Formula; Symmetry; Theory; Refractive index at 589 nm (along a); Refractive index at 589 nm (along b); Refractive index at 589 nm (along c)
Cs2RbGaBr4; Imma; r2SCAN+rVV10 shifted to the HSE06 gap; 1.80; 1.82; 1.82